Calculated properties

We ran TPSS on SnHfO3 [P21/m] and found that its m_e* is 1.11 m0.
When BeZn3S4 [P-43m] is calculated with TASK, the m_e* is 0.58 m0.
When YScNb2O8 [P2] is calculated with r²SCAN+D3(BJ) (remark: doubtful), the m_e* is 2.44 m0.
When B2NP [Pmc21] is calculated with r²SCAN+D3(BJ) (remark: doubtful), the m_e* is 0.43 m0.
We ran DFT-r2SCAN on Sr2HfSe4 [Pbam] and found that its m_e* is 0.54 m0.
When YScO4 [Cm] is calculated with DFT-PBEsol (remark: doubtful: two programs disagree under PBEsol), the m_e* is 1.69 m0.
We ran AM05 on Sr2Sn4TeS5 [C2] and found that its m_e* is 0.18 m0.
We ran r²SCAN+rVV10 on MgAg2SiTe4 [I-4] (remark: doubtful) and found that its m_e* is 0.15 m0.
When GaNbO4 (gallium orthoniobate) [F-43m] is calculated with DFT-r2SCAN (remark: doubtful), the m_e* is 0.83 m0.
When CsCuClBr [Cmcm] is calculated with DFT-r2SCAN, the m_e* is 0.34 m0.
We ran DFT-PBEsol on Ba2AuP [Fm-3m] and found that its m_e* is 0.13 m0.
When In4Al2PAs5 [P3m1] is calculated with PBEsol+D3(BJ), the m_e* is 0.05 m0.
We ran WC on CaPbSSe [R3m] and found that its m_e* is 0.22 m0.
When HgCd2ZnTe4 [I-4] is calculated with DFT-PBEsol, the m_e* is 0.03 m0.
When CsKAu2F8 [Imm2] is calculated with DFT-HSE06 (remark: doubtful), the m_e* is 2.66 m0.
When Bi3AlSe6 [R3m] is calculated with r²SCAN+D3(BJ), the m_e* is 0.26 m0.